Q: What does HSE06 on r²SCAN geometries give for an In atom (neighbours O at 2.07, 2.11, 2.12, 2.15 and 2.24 Å; nearest metal Zn at 3.02 Å; 4.77 Å from the defect) at an O vacancy (charge +1; the missing O was bonded to 1 In and 3 Ga; nearest metals Ga at 2.0 Å, Ga at 2.3 Å, Ga at 2.4 Å, In at 2.5 Å and Ga at 3.7 Å) in am-InGaZnO₄ (remark: a learned potential made the glass; it may ionize in a larger cell; this form is never the stable one in HSE06)?
A: The s contribution to the local spin moment in the PAW sphere is 0.010 electrons, the p component of the local spin magnetization in the PAW sphere is 0.002 electrons and the d-orbital spin population in the atom's PAW sphere is 0.000 electrons.